DFT results

| compound | space group | system | theory | remark | specific surface energy [J/m^2] |
|---|---|---|---|---|---|
| Ba₂BiScO₆(311) surface | Fm3̄m | - | DFT-r2SCAN | - | 1.1 |
| Mg₂Ni₃Pt(213̄1) surface | R3̄m | - | DFT-r2SCAN | - | 1.8 |
| MgZr₄O₉(120) surface | I4̄ | - | DFT-r2SCAN | - | 1.5 |
| Er3As5O12 | P1 | (001) surface | DFT-r2SCAN | - | 0.7 |
| Ni2MnGa | I4/mmm | (100) surface | DFT-r2SCAN | - | 1.9 |
| NaCuZnSiS₄(213) surface | I4̄ | - | DFT-r2SCAN | perhaps lowered by a distortion | 0.4 |
| full-Heusler ScCo₂Ge(331) surface | - | - | DFT-r2SCAN | - | 1.9 |
| Pd₄Pb(100) surface | I4/m | - | DFT-r2SCAN | - | 1.3 |